Relaxed structures from a DFT study of atomic Cl adsorbed on Al/Co-terminated CoAl(110) precovered with 6.6 Cl per nm²

They can include metastable forms and reference structures, such as a clean host or a free molecule. Learned potentials proposed many of the starting structures, and made any amorphous part.

A slab (Al32Cl7Co32), relaxed in rev-vdW-DF2 with the first 32 atoms held:
71
Lattice="9.8332 0 0 -3.2777 9.2708 0 0 0 22.5" pbc="T T F"
Al 0 0 6
Co 2.458 0 6
Al 4.917 0 6
Co 7.375 0 6
Co -0.819 2.318 6
Al 1.639 2.318 6
Co 4.097 2.318 6
Al 6.555 2.318 6
Al -1.639 4.635 6
Co 0.819 4.635 6
Al 3.278 4.635 6
Co 5.736 4.635 6
Co -2.458 6.953 6
Al 0 6.953 6
Co 2.458 6.953 6
Al 4.917 6.953 6
Co 0.819 1.159 8.007
Al 3.278 1.159 8.007
Co 5.736 1.159 8.007
Al 8.194 1.159 8.007
Al 0 3.477 8.007
Co 2.458 3.477 8.007
Al 4.917 3.477 8.007
Co 7.375 3.477 8.007
Co -0.819 5.794 8.007
Al 1.639 5.794 8.007
Co 4.097 5.794 8.007
Al 6.555 5.794 8.007
Al -1.639 8.112 8.007
Co 0.819 8.112 8.007
Al 3.278 8.112 8.007
Co 5.736 8.112 8.007
Al 0.013 0.01 10.019
Co 2.446 0.009 10.041
Al 1.639 2.315 9.983
Co 4.106 2.303 10.007
Al 6.553 2.316 9.99
Co 9.004 2.327 10.006
Co 0.834 4.628 10.029
Al 3.267 4.629 10.008
Co 5.714 4.65 10.039
Al 8.185 4.636 9.988
Co -2.441 6.949 10.039
Al -0.002 6.952 9.978
Co 2.44 6.961 10.032
Al 4.917 6.955 10.011
Al 1.647 9.268 9.99
Co 4.119 9.259 10.041
Co 5.702 1.191 11.896
Co 0.825 1.259 11.948
Co 2.429 3.413 11.923
Co 7.386 3.446 11.893
Co -0.878 5.84 11.864
Co 4.109 5.757 11.915
Co 0.855 8.063 11.867
Co 5.712 8.155 11.922
Al 3.325 1.115 12.109
Al 8.21 1.171 12.131
Al -0.054 3.526 12.083
Al 4.889 3.47 12.115
Al 1.636 5.773 12.171
Al 6.544 5.806 12.165
Al -1.651 8.137 12.194
Al 3.275 8.107 12.156
Cl 1.808 2.219 13.833
Cl -0.11 5.122 13.94
Cl 6.603 0.587 13.955
Cl 6.462 4.02 13.953
Cl 3.264 6.217 14.009
Cl 6.516 7.645 14.017
Cl 0.082 8.569 13.962

A slab (Al32Cl7Co32), relaxed in rev-vdW-DF2 with the first 32 atoms held:
71
Lattice="9.8332 0 0 -3.2777 9.2708 0 0 0 22.5" pbc="T T F"
Al 0 0 6
Co 2.458 0 6
Al 4.917 0 6
Co 7.375 0 6
Co -0.819 2.318 6
Al 1.639 2.318 6
Co 4.097 2.318 6
Al 6.555 2.318 6
Al -1.639 4.635 6
Co 0.819 4.635 6
Al 3.278 4.635 6
Co 5.736 4.635 6
Co -2.458 6.953 6
Al 0 6.953 6
Co 2.458 6.953 6
Al 4.917 6.953 6
Co 0.819 1.159 8.007
Al 3.278 1.159 8.007
Co 5.736 1.159 8.007
Al 8.194 1.159 8.007
Al 0 3.477 8.007
Co 2.458 3.477 8.007
Al 4.917 3.477 8.007
Co 7.375 3.477 8.007
Co -0.819 5.794 8.007
Al 1.639 5.794 8.007
Co 4.097 5.794 8.007
Al 6.555 5.794 8.007
Al -1.639 8.112 8.007
Co 0.819 8.112 8.007
Al 3.278 8.112 8.007
Co 5.736 8.112 8.007
Al 4.916 0 9.95
Al 0 0 9.982
Co 7.37 0.005 10.016
Co -0.813 2.309 10.043
Al 1.64 2.323 9.995
Co 4.094 2.321 10.023
Al 6.555 2.314 10.013
Al -1.639 4.635 10.023
Co 0.817 4.639 10.024
Al 3.278 4.635 10.006
Co 5.739 4.631 10.024
Co 2.461 6.95 10.023
Al 4.915 6.948 9.995
Al 0.001 6.957 10.012
Co 7.369 6.962 10.043
Co -0.815 9.266 10.017
Co 5.684 1.083 11.876
Co 0.763 1.185 11.871
Co 2.398 3.521 11.914
Co 7.314 3.498 11.945
Co 4.16 5.748 11.914
Co -0.757 5.772 11.944
Co 5.794 8.084 11.871
Co 0.873 8.185 11.876
Al 3.223 1.194 12.095
Al 4.932 3.436 12.137
Al 1.626 5.833 12.136
Al 3.335 8.076 12.092
Al 8.15 1.16 12.156
Al -0.01 3.47 12.161
Al 6.567 5.8 12.159
Al -1.594 8.11 12.158
Cl 4.914 0.002 13.789
Cl 1.538 0.485 13.927
Cl 3.437 3.054 13.943
Cl 3.12 6.221 13.942
Cl 5.017 8.79 13.925
Cl 8.236 2.969 13.995
Cl -1.675 6.307 13.994

A slab (Al32Cl7Co32), relaxed in rev-vdW-DF2 with the first 32 atoms held:
71
Lattice="9.8332 0 0 -3.2777 9.2708 0 0 0 22.5" pbc="T T F"
Al 0 0 6
Co 2.458 0 6
Al 4.917 0 6
Co 7.375 0 6
Co -0.819 2.318 6
Al 1.639 2.318 6
Co 4.097 2.318 6
Al 6.555 2.318 6
Al -1.639 4.635 6
Co 0.819 4.635 6
Al 3.278 4.635 6
Co 5.736 4.635 6
Co -2.458 6.953 6
Al 0 6.953 6
Co 2.458 6.953 6
Al 4.917 6.953 6
Co 0.819 1.159 8.007
Al 3.278 1.159 8.007
Co 5.736 1.159 8.007
Al 8.194 1.159 8.007
Al 0 3.477 8.007
Co 2.458 3.477 8.007
Al 4.917 3.477 8.007
Co 7.375 3.477 8.007
Co -0.819 5.794 8.007
Al 1.639 5.794 8.007
Co 4.097 5.794 8.007
Al 6.555 5.794 8.007
Al -1.639 8.112 8.007
Co 0.819 8.112 8.007
Al 3.278 8.112 8.007
Co 5.736 8.112 8.007
Al 0.008 0 10.004
Co 7.373 0.006 10.033
Co -0.81 2.308 10.021
Al 1.645 2.312 9.96
Co 4.096 2.315 10.019
Al 6.557 2.311 9.983
Al -1.633 4.643 9.995
Co 0.822 4.643 10.013
Al 3.278 4.627 10.018
Co 5.742 4.628 10.022
Co 2.461 6.942 10.038
Al 4.917 6.945 10.032
Al 0.002 6.953 10.008
Co 7.368 6.958 10.043
Co -0.808 9.265 10.014
Al 1.649 9.262 9.993
Co 5.832 1.117 11.886
Co 0.913 1.182 11.88
Co 2.435 3.372 11.901
Co 7.361 3.475 11.865
Co -0.752 5.743 11.92
Co 0.938 8.04 11.905
Co 5.836 8.082 11.928
Co 4.153 5.684 11.966
Al 3.37 1.084 12.093
Al 4.924 3.438 12.125
Al -0.007 3.476 12.077
Al -1.588 8.112 12.133
Al 3.341 8.086 12.127
Al 8.272 1.134 12.154
Al 1.659 5.751 12.171
Al 6.565 5.773 12.156
Cl 1.75 2.237 13.798
Cl 8.329 2.874 13.912
Cl 0.07 8.617 13.926
Cl 5.197 1.989 13.954
Cl 3.117 5.809 14.027
Cl -1.827 6.076 13.978
Cl 4.977 8.659 13.979

A slab (Al32Cl7Co32), relaxed in rev-vdW-DF2 with the first 32 atoms held:
71
Lattice="9.8332 0 0 -3.2777 9.2708 0 0 0 22.5" pbc="T T F"
Al 0 0 6
Co 2.458 0 6
Al 4.917 0 6
Co 7.375 0 6
Co -0.819 2.318 6
Al 1.639 2.318 6
Co 4.097 2.318 6
Al 6.555 2.318 6
Al -1.639 4.635 6
Co 0.819 4.635 6
Al 3.278 4.635 6
Co 5.736 4.635 6
Co -2.458 6.953 6
Al 0 6.953 6
Co 2.458 6.953 6
Al 4.917 6.953 6
Co 0.819 1.159 8.007
Al 3.278 1.159 8.007
Co 5.736 1.159 8.007
Al 8.194 1.159 8.007
Al 0 3.477 8.007
Co 2.458 3.477 8.007
Al 4.917 3.477 8.007
Co 7.375 3.477 8.007
Co -0.819 5.794 8.007
Al 1.639 5.794 8.007
Co 4.097 5.794 8.007
Al 6.555 5.794 8.007
Al -1.639 8.112 8.007
Co 0.819 8.112 8.007
Al 3.278 8.112 8.007
Co 5.736 8.112 8.007
Al 1.633 2.31 9.995
Co 4.107 2.312 10.021
Al 6.557 2.311 10.004
Co 9.007 2.323 10.043
Al -1.631 4.639 10.032
Co 0.828 4.632 10.022
Al 3.284 4.637 9.982
Co 5.73 4.635 10.032
Al 4.928 6.947 9.992
Co -2.447 6.955 10.038
Al 0.007 6.955 10.018
Co 2.459 6.955 10.018
Al -3.278 9.27 10.008
Co -0.827 9.267 10.014
Al 1.644 9.268 9.959
Co 4.105 9.263 10.014
Co 0.892 1.111 11.92
Co 5.746 1.06 11.881
Co 7.439 3.392 11.929
Co 2.457 3.49 11.864
Co 4.171 5.717 11.885
Co 5.845 8.023 11.906
Co 0.915 8.163 11.899
Co -0.695 5.778 11.966
Al 8.21 1.111 12.133
Al 3.278 1.164 12.084
Al 6.603 5.743 12.127
Al 1.679 5.798 12.125
Al 3.378 8.049 12.089
Al 4.967 3.412 12.156
Al 0.025 3.474 12.157
Al -1.59 8.107 12.174
Cl 1.721 9.218 13.801
Cl 3.343 2.8 13.912
Cl 5 8.659 13.923
Cl 0.223 2.011 13.977
Cl 6.606 4.014 13.977
Cl 3.133 6.044 13.951
Cl -1.155 6.712 14.028

A slab (Al32Cl6Co32), relaxed in rev-vdW-DF2 with the first 32 atoms held:
70
Lattice="9.8332 0 0 -3.2777 9.2708 0 0 0 22.5" pbc="T T F"
Al 0 0 6
Co 2.458 0 6
Al 4.917 0 6
Co 7.375 0 6
Co -0.819 2.318 6
Al 1.639 2.318 6
Co 4.097 2.318 6
Al 6.555 2.318 6
Al -1.639 4.635 6
Co 0.819 4.635 6
Al 3.278 4.635 6
Co 5.736 4.635 6
Co -2.458 6.953 6
Al 0 6.953 6
Co 2.458 6.953 6
Al 4.917 6.953 6
Co 0.819 1.159 8.007
Al 3.278 1.159 8.007
Co 5.736 1.159 8.007
Al 8.194 1.159 8.007
Al 0 3.477 8.007
Co 2.458 3.477 8.007
Al 4.917 3.477 8.007
Co 7.375 3.477 8.007
Co -0.819 5.794 8.007
Al 1.639 5.794 8.007
Co 4.097 5.794 8.007
Al 6.555 5.794 8.007
Al -1.639 8.112 8.007
Co 0.819 8.112 8.007
Al 3.278 8.112 8.007
Co 5.736 8.112 8.007
Al 0.003 0.007 9.992
Co 7.367 0.01 10.03
Co -0.814 2.304 10.012
Al 1.644 2.321 10.003
Co 4.088 2.325 10.006
Al 6.547 2.315 10.041
Al -1.638 4.634 9.988
Co 0.812 4.645 10.029
Al 3.281 4.643 9.991
Co 5.745 4.628 10.023
Co 2.464 6.94 10.012
Al -0.008 6.95 10.041
Al 4.922 6.957 10.003
Co 7.366 6.96 10.006
Co -0.811 9.263 10.023
Al 1.639 9.269 9.988
Co 0.762 1.2 11.908
Co 2.512 3.523 11.914
Co 7.391 3.55 11.946
Co 4.04 5.835 11.907
Co 0.835 8.185 11.945
Co 5.79 8.158 11.916
Co 5.62 1.121 11.972
Co -0.935 5.756 11.972
Al 3.207 1.216 12.088
Al 8.112 1.22 12.132
Al 0.039 3.449 12.063
Al 4.956 3.457 12.111
Al 1.556 5.856 12.132
Al 6.486 5.851 12.088
Al -1.599 8.093 12.11
Al 3.317 8.084 12.064
Cl -1.349 4.408 13.832
Cl 1.931 9.04 13.831
Cl 1.801 0.778 13.961
Cl 1.945 4.362 13.967
Cl 5.076 5.412 13.96
Cl 5.224 8.999 13.968
